Simulation summary

DFT (r2SCAN) predicts that a Σ17(410) grain boundary in Cu with substitutional S at the loose site has a grain boundary segregation energy per defect of -1.08 eV, an E_GB of 0.32 J/m², an excess volume ΔV/A of 0.982 Å and a specific grain boundary resistance of 0.766 fΩ m².
DFT (r2SCAN) predicts that a Σ11(332) Mo grain boundary with S segregated to interstitial site 2 has a grain boundary segregation energy per defect of -2.44 eV, an E_GB of 0.27 J/m², an excess volume ΔV/A of 0.677 Å and a specific grain boundary resistance of 1.213 fΩ m².